DFT results

## CaIrO3 (P6322), Rh substituting for Ir, 1 in 6
PBEsol+DMFT results
largest lasting moment of a d shell in the paramagnet: 0.000 μB
largest instantaneous moment of a d shell: 1.143 μB

## RuBiSb (P2₁/c)
PBEsol+DMFT results
largest lasting moment of a d shell in the paramagnet: 0.000 μB
largest instantaneous moment of a d shell: 1.423 μB
mass enhancement of the quasiparticles: 1.113

## Pt₄Ni₃Ga (C2/m)
PBEsol+DMFT results
largest lasting moment of a d shell in the paramagnet: 0.373 μB
largest instantaneous moment of a d shell: 1.061 μB

## CoPd₂Ni₂ (I4/mmm), neutral nickel antisite on the cobalt site, supercell of 25 atoms
PBEsol+DMFT results
largest lasting moment of a d shell in the paramagnet: 1.845 μB
largest instantaneous moment of a d shell: 1.973 μB

## tavorite LiNiSO₄F, neutral sulfur vacancy, supercell of 32 atoms
PBEsol+DMFT results
largest lasting moment of a d shell in the paramagnet: 1.911 μB
largest instantaneous moment of a d shell: 1.934 μB

## Na₂MnSnSe₄ (I4̄)
PBEsol+DMFT results
largest lasting moment of a d shell in the paramagnet: 4.784 μB
largest instantaneous moment of a d shell: 4.807 μB

## VWGeSi3 (P4mm)
PBEsol+DMFT results
largest lasting moment of a d shell in the paramagnet: 0.166 μB
largest instantaneous moment of a d shell: 1.818 μB
mass enhancement of the quasiparticles: 1.127

## Mn₃B₂O₆ (Pnnm)
PBEsol+DMFT results
remark: not the ground state
largest lasting moment of a d shell in the paramagnet: 4.872 μB
largest instantaneous moment of a d shell: 4.885 μB

## Fe₂Co₂Ge, (0001) slab, ~12 Å thick, indexed on the ordered crystal's axes, outermost Fe replaced by Ni
PBEsol+DMFT results
largest lasting moment of a d shell in the paramagnet: 2.110 μB
largest instantaneous moment of a d shell: 2.486 μB

## CaNi₄AsP₂ (P4/mmm)
PBEsol+DMFT results
largest lasting moment of a d shell in the paramagnet: 0.073 μB
largest instantaneous moment of a d shell: 0.980 μB

## Fe₆CoSi (P4/mmm), neutral silicon vacancy, supercell of 32 atoms
PBEsol+DMFT results
largest lasting moment of a d shell in the paramagnet: 2.092 μB
largest instantaneous moment of a d shell: 2.479 μB

## ilmenite-type NiTiO₃, (112̄0) surface plane, 10.0 Å thick film
PBEsol+DMFT results
remark: not the ground state
largest lasting moment of a d shell in the paramagnet: 1.873 μB
largest instantaneous moment of a d shell: 1.912 μB

## TiBiSe₂ (P6̄m2), (112̄0) surface plane, 3.5 Å thick film
PBEsol+DMFT results
largest lasting moment of a d shell in the paramagnet: 0.638 μB
largest instantaneous moment of a d shell: 1.623 μB
mass enhancement of the quasiparticles: 1.459

## RhCo₄Ga₅ (P4/mmm)
PBEsol+DMFT results
largest lasting moment of a d shell in the paramagnet: 0.231 μB
largest instantaneous moment of a d shell: 1.381 μB
mass enhancement of the quasiparticles: 1.513

## LiSc₂NbO₆ (R3), cobalt incorporated on the lithium sublattice, 1/4 substitution
PBEsol+DMFT results
largest lasting moment of a d shell in the paramagnet: 1.925 μB
largest instantaneous moment of a d shell: 1.963 μB

## Mn2TiSe4 (Cm), (010) surface, 3.5 Å film
PBEsol+DMFT results
largest lasting moment of a d shell in the paramagnet: 4.772 μB
largest instantaneous moment of a d shell: 4.796 μB

## Y₂RuNi₃P₄ (P4̄m2), sulfur incorporated on the phosphorus sublattice (site 2 of 3), 1/16 substitution
PBEsol+DMFT results
largest lasting moment of a d shell in the paramagnet: 0.150 μB
largest instantaneous moment of a d shell: 1.466 μB

## HfFePdAl (I4̄m2)
PBEsol+DMFT results
largest lasting moment of a d shell in the paramagnet: 0.784 μB
largest instantaneous moment of a d shell: 1.810 μB

## Ni₂AlO₄ (I4₁/amd), neutral aluminum vacancy, supercell of 28 atoms
PBEsol+DMFT results
largest lasting moment of a d shell in the paramagnet: 1.297 μB
largest instantaneous moment of a d shell: 1.561 μB

## Ti₅In₃ (Cmmm), gallium incorporated on the indium sublattice (next to 4 In and 8 Ti), 1/12 substitution
PBEsol+DMFT results
largest lasting moment of a d shell in the paramagnet: 0.470 μB
largest instantaneous moment of a d shell: 1.711 μB

## Mn3PtN (P-4m2)
PBEsol+DMFT results
largest lasting moment of a d shell in the paramagnet: 3.081 μB
largest instantaneous moment of a d shell: 3.361 μB

## CuBSe₂ (C2/m)
PBEsol+DMFT results
largest lasting moment of a d shell in the paramagnet: 0.017 μB
largest instantaneous moment of a d shell: 0.435 μB

## Sc₂Cr₂CSi₂ (C2/m), (100) surface plane, 12.7 Å thick film
PBEsol+DMFT results
largest lasting moment of a d shell in the paramagnet: 3.570 μB
largest instantaneous moment of a d shell: 3.785 μB

## L12 MnPd₃ (Pm3̄m), (111) surface plane, 8.9 Å thick film
PBEsol+DMFT results
largest lasting moment of a d shell in the paramagnet: 4.192 μB
largest instantaneous moment of a d shell: 4.257 μB